Calculated properties

We ran r²SCAN+rVV10 on a 5-atom Pd cluster on monolayer 1T-PtSe2 (lowest form found, unreacted with the surface) (remark: this method missed its lab check; rests on an intact structure that is metastable against reacting with the surface; this method wrongly makes the bulk metal magnetic) and found that its energy per atom relative to the bulk metal is 1.37 eV.